r2SCAN+rVV10 run on a single Pt adatom at a B step (with a triangular microfacet) of Rh(111) (remark: the slab's magnetism may be an artefact) finished: energy at the step's foot relative to the terrace = -1.013 eV
r2SCAN+rVV10 run on single Sn adatom at a square-microfacet (A-type) step on the Re(0001) surface finished: energy at the step's foot relative to the terrace = -1.137 eV